Computed values

Within TASK, the (100) surface of AlBN2 (P-4m2) (4.2 Å film) is found to have an ionization energy of 5.41 eV.
Na₂LiBa₃SbBi₂ (Amm2) was studied in HSE06, where its hole mass (harmonic mean over directions) equals 0.226 m_e and its energy of mixing from Na3Ba3SbBi2 and Li3Ba3SbBi2 in the P-62m structure equals -1.079 meV/atom.
Within r2SCAN, a manganese substitutional on titanium (site 6 of 6) in Ti₂CN (P3m1) (1-in-24 replacement) is found to have a density of states within about 0.4 eV of the Fermi level of 0.278 states/eV per atom, a spin polarisation near the Fermi level of 5.28 %, a net spin moment of the cell of 4.649 μB and a largest spin moment on one atom of 3.974 μB.
Sc4Hf3Zr3Co4 (P-1) was studied in r2SCAN+rVV10, where its density of states within about 0.4 eV of the Fermi level equals 1.060 states/eV per atom.
Within r2SCAN, Pd₂Co (Immm) (remark: without LO-TO splitting) is found to have a top optical phonon of 219 cm-1.
WNbS₃Se (Pm) was studied in rVV10, where its density of states within about 0.4 eV of the Fermi level equals 0.481 states/eV per atom.
Within HSE06, ordered Rb₀.₈K₀.₂I (I4/mmm) is found to have a calculated smallest direct gap of 4.792 eV.
Within HSE06, a thin (110)-oriented layer of CaBa₂TeO₆ (thickness of about 12 Å, with substitution of the outermost O by S) is found to have an electron affinity of 3.54 eV.
the PtRu(112̄0) surface (P6̄m2) (8.2-Å-thick slab) was studied in LDA, where its density of states within about 0.2 eV of the Fermi level equals 1.460 states/eV per atom.
Within HSE06, the ZrCaO₃(0001) surface (R3̄) (10.1-Å-thick slab) is found to have a mean distance to the nearest neighbour of 2.094 Å, a distance between the film's outermost nuclei of 8.582 Å and a shortest distance between two atoms of 2.033 Å.
Within PBEsol, TeSe₂O₆ (P2₁/c) is found to have an energy of formation of -0.86 eV/atom.
Mo₂Na₈N₄SO₃ (P1) was studied in HSE06, where its density equals 2.894 g/cm³, its mean distance to the nearest neighbour equals 2.086 Å, its lattice constant a equals 6.164 Å, its lattice constant b equals 6.212 Å, its lattice constant c equals 8.782 Å and its mean distance from O to its nearest neighbour equals 1.864 Å.
Cs2KRbTe6 (Cm) was studied in PBEsol, where its calculated band gap equals 0.58 eV.
A phosphorus substitutional on antimony in Ga₄N₂AsSb (P4̄m2) (1-in-4 replacement) was studied in HSE06 (remark: doubtful), where its substitution energy equals -1.44 eV.
the Al₂Pt₃Sc(101̄0) surface (P6₃/mmc) (7.4-Å-thick slab) was studied in LDA (remark: doubtful: it includes the strain energy of another functional's geometry), where its surface energy equals 2.33 J/m2.
Within MS0, HgCdMg₄Se₆ (P1) is found to have a mean electron mass of 0.21 m_e.
the AuSr₂Sb(110) surface (Fm3̄m) (8.2-Å-thick slab) was studied in HSE06, where its calculated smallest direct gap equals 0.497 eV.
the PdBaO₃(112̄0) surface (P6₃mc) (11.3-Å-thick slab) was studied in vdW-DF-cx, where its electron affinity equals 3.21 eV.
The (101) surface of Al2TeSe4 (I4/m) (9.7 Å film) was studied in r2SCAN+D4, where its electron affinity equals 4.11 eV.
Cu₂Ti₃O (P4₁32) was studied in r2SCAN, where its volume equals 12.5 Å³/atom.
Within GFN1-xTB (tight binding), a chlorine substitutional on sulfur in TiS (P6̄m2) (1-in-27 replacement) is found to have a density of states within about 0.4 eV of the Fermi level of 2.998 states/eV per atom.
A nickel substitutional on cobalt in CuPdPtCo (P4mm) (1-in-8 replacement) was studied in PBEsol, where its density of states within about 0.4 eV of the Fermi level equals 0.906 states/eV per atom, its spin polarisation near the Fermi level equals -47.01 % and its largest spin moment on one atom equals 1.996 μB.
Bi₂Sn₂Ca (R3̄m) was studied in PET-OMat-S (machine-learned potential), where its lowest optical phonon at the zone centre (negative if imaginary) equals 40.02 cm⁻¹.
A titanium substitutional on iron in FeNaFr₂Cl₆ (Fm3̄m) (1-in-4 replacement) was studied in MS1 (remark: doubtful: it includes the strain energy of another functional's geometry), where its substitution energy equals -3.77 eV.
the PtRh₂(100) surface (I4/mmm) (6.8-Å-thick slab) was studied in HSE06, where its density of states within about 0.2 eV of the Fermi level equals 0.978 states/eV per atom.
the Co₂YSi₂(100) surface (I4/mmm) (7.7-Å-thick slab) was studied in SCAN+rVV10, where its work function equals 4.35 eV.
Within HISS, the Al₅Cu₄Rh(110) surface (P4/m) (4.6-Å-thick slab) (remark: doubtful: it includes the strain energy of another functional's geometry) is found to have a surface energy of 1.59 J/m2.
Within HSE06, an iridium substitutional on niobium in VNbO₅ (Pnma) (1-in-4 replacement) (remark: doubtful: the cell isn't fully relaxed) is found to have a calculated widest gap near the Fermi level of 0.951 eV, a calculated gap between filled and empty levels of 0.000 eV, a net spin moment of the cell of 2 μB and a largest spin moment on one atom of 0.930 μB.
the Ni₇Pt₃(110) surface (Pmm2) (4.2-Å-thick slab) was studied in HISS (remark: doubtful: the cells may be in different spin or electronic states, so their differences needn't come from the stated change), where its work function equals 4.76 eV.
Within r2SCAN, a thin (001)-oriented layer of CsBH₄ (~14 Å thick, indexed on the ordered crystal's axes, outermost H replaced by Br) is found to have a density of states within about 0.2 eV of the Fermi level of 0.207 states/eV per atom.
Within MS0, a gadolinium substitutional on indium in blue gold (In₂Au) (1-in-16 replacement) is found to have a spin polarisation near the Fermi level of 2.17 %, a net spin moment of the cell of 7.474 μB and a largest spin moment on one atom of 6.972 μB.
Within r2SCAN+SOC, the (10-11) surface of Ta2Nb2C3 (R-3m) (10.7 Å film) (remark: doubtful: it includes the strain energy of another functional's geometry) is found to have a surface energy of 3.03 J/m2.